We ran HSE06 on the Mn interstitial in diamond cubic Si (charge 0, spin 3/2, about C3v symmetry, nucleus: Si with 4 Si at 2.36 to 2.42 Å and 1 Mn at 2.70 Å, 2.7 Å from the atom with the most spin, mean of 3 alike) (remark: the isotropic part lacks core polarization) and found that its A_iso(²⁹Si) is -4.47 MHz and its ²⁹Si anisotropic hyperfine parameter b (with A∥ = a + 2b) is -1.53 MHz.